With r2SCAN meta-GGA, we obtain for Cl_Si at the (114)[1-10] symmetric tilt grain boundary in C11b WSi₂ (solute swapped for a Si atom 1.7 Å from the plane of the boundary, one per 0.82 nm² of boundary area) (remark: not checked against measurements) a solute segregation energy, referenced to a substitutional site in bulk WSi₂ (negative values favour segregation) of -1.80 eV.